First-principles data

r2SCAN run on BaMnTeO6 (space group P-31c), temperature: 300 finished: share of the heat-carrying phonons' scattering that is by four-phonon collisions at 300 K by the Boltzmann equation in r2SCAN = 5.6 %, free path beyond which half of the heat is carried at 300 K by the Boltzmann equation in r2SCAN = 22.8 nm
r2SCAN run on scandium indium sulfide (ScIn₃S₆) (space group I4₁/amd, no. 141), temperature: 300 finished: share of the heat-carrying phonons' scattering that is by four-phonon collisions at 300 K by the Boltzmann equation in r2SCAN = 7.5 %, free path beyond which half of the heat is carried at 300 K by the Boltzmann equation in r2SCAN = 71.8 nm